| Formula | Space group | Functional | Result |
|---|---|---|---|
| Mn3CoIr12 | P4/mmm | DFT-r2SCAN | PDOS(EF) of manganese 3d orbitals per eV per atom of Mn 0.55; PDOS(EF) of cobalt 3d orbitals per eV per atom of Co 0.73; PDOS(EF) of iridium 5d orbitals per eV per atom of Ir 0.87 |
| Ba2Pd3Ga | Cmcm | DFT-r2SCAN | PDOS(EF) of barium 5d orbitals per eV per atom of Ba 0.39; PDOS(EF) of palladium 4d orbitals per eV per atom of Pd 0.10; PDOS(EF) of gallium 4s orbitals per eV per atom of Ga 0.12; PDOS(EF) of gallium 4p orbitals per eV per atom of Ga 0.41 |
| YRuCu | Cmcm | DFT-r2SCAN | PDOS(EF) of yttrium 4d orbitals per eV per atom of Y 0.64; PDOS(EF) of ruthenium 4d orbitals per eV per atom of Ru 0.78; PDOS(EF) of copper 3d orbitals per eV per atom of Cu 0.097 |
| MgZr2C | P63/mmc | DFT-r2SCAN | PDOS(EF) of zirconium 4d orbitals per eV per atom of Zr 0.98; PDOS(EF) of carbon 2p orbitals per eV per atom of C 0.15 |
| Na4Np3VS8 | R-3m | DFT-r2SCAN | PDOS(EF) of neptunium 6d orbitals per eV per atom of Np 0.076; PDOS(EF) of neptunium 5f orbitals per eV per atom of Np 0.69; PDOS(EF) of vanadium 3d orbitals per eV per atom of V 0.018; PDOS(EF) of sulfur 3p orbitals per eV per atom of S 0.049 |
| La8Bi3AsTe4 | R-3m | r2SCAN+rVV10 | PDOS(EF) of tellurium 5s orbitals per eV per atom of Te 0.004; PDOS(EF) of tellurium 5p orbitals per eV per atom of Te 0.063 |
| LaPtAg | Pnma | DFT-r2SCAN | PDOS(EF) of lanthanum 5d orbitals per eV per atom of La 0.67; PDOS(EF) of lanthanum 4f orbitals per eV per atom of La 0.076; PDOS(EF) of platinum 5d orbitals per eV per atom of Pt 0.10; PDOS(EF) of silver 4d orbitals per eV per atom of Ag 0.032 |
| Y2Au3Zn9 | Cmcm | DFT-r2SCAN | PDOS(EF) of yttrium 4d orbitals per eV per atom of Y 1.25; PDOS(EF) of gold 5d orbitals per eV per atom of Au 0.067; PDOS(EF) of zinc 3d orbitals per eV per atom of Zn 0.010 |
| AgCr2S4 | C2/m | DFT-r2SCAN | PDOS(EF) of silver 4d orbitals per eV per atom of Ag 0.22; PDOS(EF) of chromium 3d orbitals per eV per atom of Cr 0.39; PDOS(EF) of sulfur 3p orbitals per eV per atom of S 0.42 |
| SrLaSe2 | P4/mmm | r2SCAN+rVV10 | PDOS(EF) of strontium 4d orbitals per eV per atom of Sr 0.29; PDOS(EF) of lanthanum 5d orbitals per eV per atom of La 0.81; PDOS(EF) of lanthanum 4f orbitals per eV per atom of La 0.18; PDOS(EF) of selenium 4p orbitals per eV per atom of Se 0.043 |
| Sr3Ni7N4 | Immm | DFT-r2SCAN | PDOS(EF) of strontium 4d orbitals per eV per atom of Sr 0.13; PDOS(EF) of nickel 3d orbitals per eV per atom of Ni 0.47; PDOS(EF) of nitrogen 2p orbitals per eV per atom of N 0.22 |
| La3Mg3Ga8 | Immm | DFT-r2SCAN | PDOS(EF) of lanthanum 5d orbitals per eV per atom of La 0.76; PDOS(EF) of lanthanum 4f orbitals per eV per atom of La 0.074; PDOS(EF) of gallium 4s orbitals per eV per atom of Ga 0.033; PDOS(EF) of gallium 4p orbitals per eV per atom of Ga 0.24 |
| Y5Al2Ge | I4/mcm | DFT-r2SCAN | PDOS(EF) of yttrium 4d orbitals per eV per atom of Y 0.85; PDOS(EF) of aluminum 3p orbitals per eV per atom of Al 0.31; PDOS(EF) of germanium 4s orbitals per eV per atom of Ge 0.005; PDOS(EF) of germanium 4p orbitals per eV per atom of Ge 0.085 |
| Sc12Cu5Sn | Immm | DFT-r2SCAN | PDOS(EF) of scandium 3d orbitals per eV per atom of Sc 0.70; PDOS(EF) of copper 3d orbitals per eV per atom of Cu 0.093; PDOS(EF) of tin 5s orbitals per eV per atom of Sn 0.012; PDOS(EF) of tin 5p orbitals per eV per atom of Sn 0.12 |
| Mg8PdIn2 | Immm | DFT-r2SCAN | PDOS(EF) of palladium 4d orbitals per eV per atom of Pd 0.084; PDOS(EF) of indium 5s orbitals per eV per atom of In 0.073; PDOS(EF) of indium 5p orbitals per eV per atom of In 0.63 |
| LaMgZnIn2 | I-4m2 | DFT-r2SCAN | PDOS(EF) of lanthanum 5d orbitals per eV per atom of La 0.59; PDOS(EF) of lanthanum 4f orbitals per eV per atom of La 0.066; PDOS(EF) of zinc 3d orbitals per eV per atom of Zn 0.006; PDOS(EF) of indium 5s orbitals per eV per atom of In 0.016; PDOS(EF) of indium 5p orbitals per eV per atom of In 0.28 |
| Y2Ir3PtGe4 | P-4m2 | DFT-r2SCAN | PDOS(EF) of yttrium 4d orbitals per eV per atom of Y 0.48; PDOS(EF) of iridium 5d orbitals per eV per atom of Ir 0.33; PDOS(EF) of platinum 5d orbitals per eV per atom of Pt 0.19; PDOS(EF) of germanium 4s orbitals per eV per atom of Ge 0.021; PDOS(EF) of germanium 4p orbitals per eV per atom of Ge 0.23 |
| Th8Al4H11 | P-42m | DFT-r2SCAN | PDOS(EF) of thorium 6d orbitals per eV per atom of Th 0.43; PDOS(EF) of thorium 5f orbitals per eV per atom of Th 0.18; PDOS(EF) of aluminum 3p orbitals per eV per atom of Al 0.17; PDOS(EF) of hydrogen 1s orbitals per eV per atom of H 0.009 |
| Sc2ZrAl5 | I4/mmm | DFT-r2SCAN | PDOS(EF) of scandium 3d orbitals per eV per atom of Sc 0.76; PDOS(EF) of zirconium 4d orbitals per eV per atom of Zr 0.48; PDOS(EF) of aluminum 3p orbitals per eV per atom of Al 0.14 |
| Hf2PdPt3 | Pmc21 | DFT-r2SCAN | PDOS(EF) of hafnium 5d orbitals per eV per atom of Hf 0.39; PDOS(EF) of palladium 4d orbitals per eV per atom of Pd 0.16; PDOS(EF) of platinum 5d orbitals per eV per atom of Pt 0.12 |
| MgAg4Zn3 | P4/mmm | DFT-r2SCAN | PDOS(EF) of silver 4d orbitals per eV per atom of Ag 0.032; PDOS(EF) of zinc 3d orbitals per eV per atom of Zn 0.004 |
| La4P2TeS | P2/m | r2SCAN+rVV10 | PDOS(EF) of lanthanum 5d orbitals per eV per atom of La 0.62; PDOS(EF) of lanthanum 4f orbitals per eV per atom of La 0.094; PDOS(EF) of phosphorus 3p orbitals per eV per atom of P 0.064; PDOS(EF) of tellurium 5s orbitals per eV per atom of Te 0.002; PDOS(EF) of tellurium 5p orbitals per eV per atom of Te 0.076; PDOS(EF) of sulfur 3p orbitals per eV per atom of S 0.058 |
| Sc3ZrSn | P21/m | DFT-r2SCAN | PDOS(EF) of scandium 3d orbitals per eV per atom of Sc 0.67; PDOS(EF) of zirconium 4d orbitals per eV per atom of Zr 0.81; PDOS(EF) of tin 5s orbitals per eV per atom of Sn 0.013; PDOS(EF) of tin 5p orbitals per eV per atom of Sn 0.14 |
| Ti3Pd4 | R-3 | DFT-r2SCAN | PDOS(EF) of titanium 3d orbitals per eV per atom of Ti 1.26; PDOS(EF) of palladium 4d orbitals per eV per atom of Pd 0.19 |
| Hf3Ni2Zn9 | Immm | DFT-r2SCAN | PDOS(EF) of hafnium 5d orbitals per eV per atom of Hf 0.84; PDOS(EF) of nickel 3d orbitals per eV per atom of Ni 0.44; PDOS(EF) of zinc 3d orbitals per eV per atom of Zn 0.013 |
| LaY2Ge4 | Immm | DFT-r2SCAN | PDOS(EF) of lanthanum 5d orbitals per eV per atom of La 0.49; PDOS(EF) of lanthanum 4f orbitals per eV per atom of La 0.082; PDOS(EF) of yttrium 4d orbitals per eV per atom of Y 0.44; PDOS(EF) of germanium 4s orbitals per eV per atom of Ge 0.043; PDOS(EF) of germanium 4p orbitals per eV per atom of Ge 0.24 |
| BaRuRhAs2 | I-4m2 | DFT-r2SCAN | PDOS(EF) of barium 5d orbitals per eV per atom of Ba 0.54; PDOS(EF) of ruthenium 4d orbitals per eV per atom of Ru 0.51; PDOS(EF) of rhodium 4d orbitals per eV per atom of Rh 0.30; PDOS(EF) of arsenic 4s orbitals per eV per atom of As 0.022; PDOS(EF) of arsenic 4p orbitals per eV per atom of As 0.23 |
| Ca2AuSn | Fm-3m | DFT-r2SCAN | PDOS(EF) of calcium 3d orbitals per eV per atom of Ca 0.31; PDOS(EF) of gold 5d orbitals per eV per atom of Au 0.099; PDOS(EF) of tin 5s orbitals per eV per atom of Sn 0.014; PDOS(EF) of tin 5p orbitals per eV per atom of Sn 0.85 |
| SrNiZn2 | R-3m | DFT-r2SCAN | PDOS(EF) of strontium 4d orbitals per eV per atom of Sr 0.59; PDOS(EF) of nickel 3d orbitals per eV per atom of Ni 0.37; PDOS(EF) of zinc 3d orbitals per eV per atom of Zn 0.012 |
| LaCuP | P-6m2 | DFT-r2SCAN | PDOS(EF) of lanthanum 5d orbitals per eV per atom of La 1.34; PDOS(EF) of lanthanum 4f orbitals per eV per atom of La 0.085; PDOS(EF) of copper 3d orbitals per eV per atom of Cu 0.095; PDOS(EF) of phosphorus 3p orbitals per eV per atom of P 0.13 |
| MgTiZn4 | Pmmm | DFT-r2SCAN | PDOS(EF) of titanium 3d orbitals per eV per atom of Ti 0.90; PDOS(EF) of zinc 3d orbitals per eV per atom of Zn 0.008 |
| HfMn2 | R-3m | DFT-r2SCAN | PDOS(EF) of hafnium 5d orbitals per eV per atom of Hf 0.53; PDOS(EF) of manganese 3d orbitals per eV per atom of Mn 0.52 |